crystal  space group  case  functional  remark  result
Ca1 Cu5  P6/mmm, #191  (0001) top surface, current along [11-20], single crystal with fully diffuse surfaces  r2SCAN + a Boltzmann size-effect model  not checked against measurements; its bulk resistivity comes from a calculation that missed its lab check  film resistivity ρ at t = 5 nm, T = 295 K 14.6 uOhm cm; film resistivity ρ at t = 10 nm, T = 295 K 11.3 uOhm cm; film resistivity ρ at t = 20 nm, T = 295 K 9.34 uOhm cm
substitutional In on an Al site near the amorphous Al₂O₃/amorphous InGaZnO₄ interface  -  5.1 Å into the amorphous Al2O3 from interface 1, at a site bonded to 5 O, Fermi level at the VBM of amorphous InGaZnO4, against tetragonal In and fcc Al  hybrid DFT (HSE06)  one site in one model; a hybrid's energy for a metal is a doubtful reference; not checked against measurements  defect formation energy in charge state 0 4.92 eV
Ge in place of one Ni atom 0.7 Å below the Ni-terminated δ-Ni2Si(100) surface  -  axes b < a < c, Ge relaxes off the site  r2SCAN+rVV10 on rescaled rev-vdW-DF2 geometries  the same calculation in rev-vdW-DF2 missed its lab check on pure metals; the clean slab may be magnetic  substitution energy ΔE_sub (Ge source: solid Ge, Ni sink: bulk ferromagnetic Ni) 0.14 eV
clean Si(100)-p(2×2) with buckled dimers  -  Si atom (in H2ISi; bonded to 2 H and I, and to Si of the surface) of reacted SiH2I2 (split into H2ISi (on Si) and I (on Si)), coverage 0.85 per nm²  r2SCAN+rVV10  other products may be lower  r(Si-H) 1.48 angstrom; r(Si-I) 2.56 angstrom; adsorbate–surface Si–Si bond length 2.34 angstrom; z − z(top heavy atom of the adsorbate-free surface) 1.7 angstrom
SiCl overlayer on Co(0001)  -  0.85 nm² cell  rev-vdW-DF2  not checked against measurements  ΔEf per adsorbate at θ = 1.2 nm⁻² (ref. SiH₄(g), HCl(g), H₂(g)) -2.01 eV; ΔEf per adsorbate at θ = 4.7 nm⁻² (ref. SiH₄(g), HCl(g), H₂(g)) -2.12 eV; ΔEf per adsorbate at θ = 5.9 nm⁻² (ref. SiH₄(g), HCl(g), H₂(g)) -2.12 eV; ΔEf per adsorbate at θ = 7.1 nm⁻² (ref. SiH₄(g), HCl(g), H₂(g)) -2.12 eV; ΔEf per adsorbate at θ = 9.4 nm⁻² (ref. SiH₄(g), HCl(g), H₂(g)) -1.95 eV; ΔEf per adsorbate at θ = 10.6 nm⁻² (ref. SiH₄(g), HCl(g), H₂(g)) -1.81 eV
FSG (SiOF) with 7 at.% F (modeled as Si₃₆F₈O₆₈)  -  one Cl2 molecule, at one cell's bottleneck, in a ring of 11 Si and 11 O atoms, centred 2.14 Å from the nearest atom of the undisturbed glass, closest contact Cl to O 2.73 Å  transition-state theory on r2SCAN+rVV10  not checked against measurements; the glass is a bond-switching model; may hold only below about 10^4 Pa; uncertain by an order of magnitude or more; a real film may be far more permeable  log_10 of the 25 °C dilute-gas permeability through that cell, expressed in mol s⁻¹ m⁻¹ Pa⁻¹ -40.2
amorphous phase of In-Ga-Zn-O with 3:1:2 cation stoichiometry  -  O atom (bonded to 3 In and 1 Zn; 3.56 Å from the defect) at interstitial H (charge -1; as H on metal; nearest metals In at 1.8 Å, Zn at 1.8 Å, In at 2.8 Å, Zn at 2.8 Å and Zn at 3.0 Å)  HSE06 on r2SCAN geometries  such values missed their lab check; a learned potential made the glass; usually not the lowest form at this charge; includes a lasting rearrangement of the glass  ¹⁷O QCC (C_Q) 2.10 MHz
Cs2In3  I4/mmm  r2SCAN structure  r2SCAN + Boltzmann transport with a constant mean free path  not checked against measurements; its Fermi surface is small, so slight doping could change this greatly; it has a gap, or nearly one, in some functional, so may be no metal  transverse orbital magnetoresistance ratio averaged over three axes for field times mean free path of 100 T nm 9.5 %; transverse orbital magnetoresistance ratio averaged over three axes for field times mean free path of 1000 T nm 380 %; longitudinal orbital MR ratio [ρ(B) − ρ(0)]/ρ(0) at Bℓ = 100 T nm, three-axis mean 3.0 %; longitudinal orbital MR ratio [ρ(B) − ρ(0)]/ρ(0) at Bℓ = 1000 T nm, three-axis mean 17 %
perovskite-type SrTiO₃ in which hafnium replaces 1 of the titanium atoms in 4 formula units  -  (001) film at -3% biaxial strain, space group P4, pseudocubic axes a ≤ b, single domain at 0 K and fixed strain  DFT (PBEsol)  the same calculation in r2SCAN+rVV10 missed its lab check; for one orientation of the dopants; the cell is polar, so this may be a frozen ferroelectric's response; omits the quantum motion that keeps real SrTiO3 non-polar  cross-plane relative permittivity εr from the D–E chord between ±1 MV/cm 41.1; electric-field-induced polarisation at 1 MV/cm along the stiffer of the two film-normal directions 3.41 μC cm⁻²; out-of-plane energy storage density at 1 MV/cm (stiffer polarity) 1.68 J/cm³
elementary step NH₃* + O* → NH₂* + OH* on Mo(321)  -  -  harmonic transition-state theory on rev-vdW-DF2  this method missed its lab check on barriers  log10 kb (s⁻¹ per site, unit coverages) at 300 °C 3.4
AlN  P63mc  I1 stacking fault on (0001), under 2% tensile biaxial strain in the plane  HSE06 on r2SCAN geometries  -  electron potential-energy step across the fault, towards the cation face -0.366 eV
surface reaction SiH₄_ads + Cl_ads → SiH₃_ads + HCl_ads on Si-terminated tetragonal MoSi₂(112)  -  -  harmonic transition-state theory on optB88-vdW//rev-vdW-DF2  the same calculation in rev-vdW-DF2 missed its lab check on barriers  log10 k_fwd (s⁻¹ per site, unit coverages) at 200 °C -4.3; log10 k_fwd (s⁻¹ per site, unit coverages) at 300 °C -1.6; log10 k_fwd (s⁻¹ per site, unit coverages) at 400 °C 0.4; log10 kb (s⁻¹ per site, unit coverages) at 300 °C 4.8
Hf1 O4 Zr1  Pc, #7  point defect Ti_Hf, polar orthorhombic phase, Hf and Zr in alternate (001) planes, charge +2, spin 1, about C1 symmetry, nucleus: Ti with 7 O at 1.90 to 2.21 Å, part of the defect, 2.21 Å from the atom with the most spin  PBEsol on HSE06 geometries  transition-metal guests' couplings missed their lab check; a lower, rearranged state exists; much of the isotropic part may be the PAW potential's error; the orbital term is left out, and may be large  ⁴⁷Ti isotropic hyperfine coupling constant 2.68 MHz
H₂S on clean Ti(0001)  -  coverage 0.84 per nm², intact  r2SCAN+rVV10  the slab's magnetism is unchecked; the slab's magnetism is probably much exaggerated; at best metastable, as a reacted form is lower in r2SCAN+rVV10; some Bader basins are ill defined  adsorbate charge state from Bader charge analysis (net charge, electron gain negative) -0.53 e
Cd-substituted wurtzite ZnO (16.7% cation-site substitution)  -  stress-free, one quasi-random Zn40Cd8O48 cell  DFT (r2SCAN)  not checked against measurements  unit-cell edge length a 3.298 angstrom; c-axis lattice parameter 5.286 angstrom
the gas-phase dissociative ionization e⁻ + Mn(CO)4 → Mn(CO)3 + CO⁺ + 2 e⁻  -  -  ωB97M-V//ωB97X-D3(BJ)  not checked against measurements; the double hybrid and the other functionals disagree; a ground state's spin is unsure  Eth (thermochemical, 0 K) 15.25 eV